Computed values

| Crystal | Symmetry | Case | Theory | Remark | Substitution energy [eV] |
|---|---|---|---|---|---|
| HfRhAl | Pnma | Zn substituting for Al, 1 in 8 | DFT-r2SCAN | - | 0.71 |
| BaMg₂Zn₂Ge₂ | No. 166 | antimony replacing germanium, site fraction 1/8 | DFT-r2SCAN | doubtful | -0.06 |
| TaMoS₃Te | No. 6 | nitrogen replacing sulfur (site 1 of 6), site fraction 1/12 | DFT-r2SCAN | doubtful: it includes the strain energy of another functional's geometry | 1.97 |
| Al₇P₄As₃ | No. 146 | germanium replacing phosphorus (site 2 of 2), site fraction 1/12 | PET-OMat-S (machine-learned potential) | - | 2.04 |
| hexagonal gallium(III) sulfide | - | lithium replacing gallium (site 1 of 2), site fraction 1/12 | DFT-PBEsol | - | 0.21 |
| dizirconium silicide | No. 140 | niobium replacing silicon, site fraction 1/8 | r2SCAN+SOC | - | 3.64 |
| SrMgGe | No. 62 | phosphorus replacing germanium, site fraction 1/8 | LAK | doubtful: it includes the strain energy of another functional's geometry | -0.64 |
| Sr₂Pt₃Ga₄Sn | No. 115 | potassium replacing strontium, site fraction 1/8 | DFT-PBEsol | doubtful | 1.82 |
| Co₂AlSi₂ | No. 164 | antimony replacing cobalt, site fraction 1/12 | DFT-PBEsol | - | 5.11 |
| rocksalt tantalum carbide | No. 225 | iron replacing tantalum, site fraction 1/16 | DFT-PBEsol | doubtful | 3.46 |
| La₄P₃F | No. 65 | selenium replacing phosphorus (site 2 of 2), site fraction 1/12 | DFT-r2SCAN | doubtful: the cells may differ in a second way, such as a distortion that only some of them made, so their differences needn't come from the stated change | -0.92 |
| LiZrPdAl | No. 216 | hafnium replacing zirconium, site fraction 1/8 | PET-OMat-S (machine-learned potential) | - | 0.13 |
| Ba₄SrIn₆ | No. 187 | aluminum replacing indium (10-fold site), site fraction 1/18 | DFT-r2SCAN | - | 0.58 |
| YNiP₂ | No. 119 | arsenic replacing phosphorus, site fraction 1/18 | DFT (LDA) | doubtful: it includes the strain energy of another functional's geometry | 0.47 |
| TaNbVC2 | R3m | Si substituting for C (next to 3 Ta and 3 V), 1 in 14 | DFT-r2SCAN | - | 3.16 |
| A15 Nb₃Pt | - | lead replacing niobium, site fraction 1/24 | DFT-HSE06 | - | 1.07 |
| HfFe₄Pt | No. 216 | tantalum replacing hafnium, site fraction 1/4 | PET-OMat-S (machine-learned potential) | - | 0.49 |
| 2H-WS2 | P63/mmc | Mg substituting for W, 1 in 8 | r2SCAN+rVV10 | - | 3.35 |
| pyrite-type GeN₂ | No. 205 | beryllium replacing germanium, site fraction 1/16 | PET-OMAD-S (machine-learned potential) | - | 0.61 |
| SnTe2 | P63mc | Bi substituting for Sn, 1 in 8 | rVV10 | - | 0.16 |
| Ti2InN | P63/mmc | Be substituting for In, 1 in 8 | MACE-MPA-0 (machine-learned potential) | - | 0.96 |
| Ba2ScSbO6 | Fm-3m | Sn substituting for Sb, 1 in 4 | DFT-r2SCAN | doubtful | 1.68 |
| Nb2Al | I4/mcm | Zn substituting for Al, 1 in 16 | DFT-HSE06 | - | 0.70 |
| Pd₃As | No. 1 | silicon replacing arsenic, site fraction 1/8 | DFT-HSE06 | - | -0.79 |
| Ag₄CuIn | No. 123 | gold replacing silver (13-fold site), site fraction 1/16 | DFT-r2SCAN | - | -0.36 |
| Y₂Sb | No. 139 | bismuth replacing antimony, site fraction 1/10 | DFT-HSE06 | - | 0.58 |
| Sc₂NO | No. 166 | tungsten replacing scandium, site fraction 1/26 | DFT-r2SCAN | - | 4.70 |
| Rh7Al | Fm-3m | Au substituting for Rh (next to 2 Al and 10 Rh), 1 in 28 | DFT-HSE06 | doubtful | 0.79 |
| GeSi4C4Sn | Cm | Bi substituting for Ge, 1 in 5 | PET-MAD-S 1.6 (machine-learned potential) | - | 2.01 |
| Mn₂Co₄AlGe | No. 166 | iron replacing manganese, site fraction 1/8 | DFT-PBEsol | - | 0.06 |
| MgLaSn₂ | No. 121 | strontium replacing lanthanum (12-fold site), site fraction 1/8 | r2SCAN+SOC | doubtful: it includes the strain energy of another functional's geometry | 0.84 |
| In6AlSb7 | Cm | Pb substituting for In (site 4 of 6), 1 in 18 | DFT-HSE06 | doubtful: it includes the strain energy of another functional's geometry | 1.21 |